First-principles data

| Formula | Theory | Remark | Result |
|---|---|---|---|
| dissociation of adsorbed CH2CHO into adsorbed CH2CO and H on Ru(0001) | harmonic transition-state theory on r²SCAN+rVV10//rev-vdW-DF2 | the same calculation in rev-vdW-DF2 missed its lab check on barriers | 200 °C forward rate constant, log10(k/s⁻¹) 12.3; 300 °C forward rate constant, log10(k/s⁻¹) 12.5; 400 °C forward rate constant, log10(k/s⁻¹) 12.6; base-10 logarithm of the per-site reverse rate constant in s⁻¹ at 300 °C and unit coverages 8.5 |
| the reaction MoO(OH)Br2* + H* → MoOBr2* + H2O* on Mo(110) | harmonic transition-state theory on optB88-vdW//rev-vdW-DF2 | the same calculation in rev-vdW-DF2 missed its lab check on barriers; only an estimate, as no saddle converged; further bonds break past the saddle | log10 of the site-normalized forward rate constant in s⁻¹ at unit coverages, 200 °C -2.0; log10 of the site-normalized forward rate constant in s⁻¹ at unit coverages, 300 °C 0.7; log10 of the site-normalized forward rate constant in s⁻¹ at unit coverages, 400 °C 2.5; base-10 logarithm of the per-site reverse rate constant in s⁻¹ at 300 °C and unit coverages 12.2 |